Formula & Symmetry & System & Method & Remark & Result \\
\hline
InGa$_{2}$AlSe$_{6}$ & Cm & - & PBEsol+D3(BJ) & doubtful: it includes the strain energy of another functional's geometry & energy of formation -0.5 eV/atom \\
LiNbO3-type TiFeO$_{3}$ & - & - & HSE & - & net moment 0.8 μB/atom \\
PtAl$_{4}$ & C2/m & under 10 GPa & MACE-MPA-0 (machine-learned potential) & - & volume 14 Å³/atom \\
Sc3YGaN5 & R3m & - & RPBE & - & calculated band gap 0.4 eV \\